Simulation summary

When indium(I) iodide (Pm-3m, No. 221) is calculated with DFT (r2SCAN), the bulk modulus B is 20 GPa.
We ran SevenNet-l3i5 (machine-learned potential) on WC-type tantalum nitride (remark: without LO-TO splitting) and found that its top zone-centre optical mode is 503 cm⁻¹.